DFT (r2SCAN) gives the K₇LiSc₈Cl₁₆F₁₆(010) surface (#42) a surface energy of 0.41 J/m2. DFT (r2SCAN) predicts that HfO2: monoclinic HfO2 with 1 C, 1 F and 3 H added, and 1 O removed, structure 70d9c1 has an energy from the start of -4.30 eV.